Simulation summary

Task: estimate the DFT (PBE) result for MnNi6O8 (space group R-3m) ((0001)-plane biaxial strain: -0.5%).
Answer: average of the two in-plane principal stresses (tension taken as positive) -1.261 GPa

Task: estimate the DFT (PBE) result for antifluorite Rb2S (space group Fm-3m) (-3% biaxial strain in the (001) plane, other dimensions held).
Answer: average of the two in-plane principal stresses (tension taken as positive) -1.339 GPa

Q: What does DFT (PBE) give for LuO3Sc (space group P3m1) ((0001)-plane biaxial strain: +2.4%)?
A: The average of the two in-plane principal stresses (tension taken as positive) is 6.522 GPa.

Q: What does DFT (PBE) give for Ge3Si2Sn (space group I-4m2) ((001)-plane biaxial strain: +1.5%)?
A: The average of the two in-plane principal stresses (tension taken as positive) is 1.723 GPa.

Q: What does DFT (PBE) give for Ge2BiSbTeSe4 (space group Cm) (-3.6% biaxial strain in the (100) plane, other dimensions held)?
A: The average of the two in-plane principal stresses (tension taken as positive) is -4.064 GPa.

Q: What does DFT (PBEsol) give for SrCuZnGe2 (space group I-4m2) (+1.5% biaxial strain in the (001) plane) (remark: doubtful)?
A: The average of the two in-plane principal stresses (tension taken as positive) is 2.077 GPa.

Q: What does DFT (PBEsol) give for ordered Si0.5Ge0.5 (space group Cm) ((010)-plane biaxial strain: -3%)?
A: The average of the two in-plane principal stresses (tension taken as positive) is -5.625 GPa.

Task: estimate the DFT (PBE) result for ordered W0.5Mo0.5O3 (space group Pmm2) ((001)-plane biaxial strain: +2.4%).
Answer: average of the two in-plane principal stresses (tension taken as positive) 9.850 GPa

Q: What does rev-vdW-DF2 give for MoSeTe (space group P-6m2) (+2.4% biaxial strain in the (0001) plane)?
A: The average of the two in-plane principal stresses (tension taken as positive) is 3.975 GPa.

Q: What does revPBE+D3(BJ) give for Sn3C2Ge (space group P3m1) (-2.4% biaxial strain in the (0001) plane)?
A: The average of the two in-plane principal stresses (tension taken as positive) is -4.233 GPa.

Q: What does PBE+D3(BJ) give for nevskite (BiSe) ((0001)-plane biaxial strain: -1.5%)?
A: The average of the two in-plane principal stresses (tension taken as positive) is -1.112 GPa.

Q: What does DFT (PBEsol) give for GaInO6Sc2 (space group R3) ((0001) biaxial strain, ε∥ = -3.6%, ε⊥ = 0)?
A: The average of the two in-plane principal stresses (tension taken as positive) is -19.99 GPa.

Q: What does DFT (PBE) give for Al2InNi (space group P2/m) ((001)-plane biaxial strain: -2.4%)?
A: The average of the two in-plane principal stresses (tension taken as positive) is -3.103 GPa.

Q: What does DFT (PBE) give for NbO8TaY2 (space group C2) ((010) biaxial strain, ε∥ = +2.25%, ε⊥ = 0)?
A: The average of the two in-plane principal stresses (tension taken as positive) is 7.580 GPa.

Q: What does DFT (PBE) give for BaHf2O6Sr (space group P4/mmm) ((001)-plane biaxial strain: -2%)?
A: The average of the two in-plane principal stresses (tension taken as positive) is -8.325 GPa.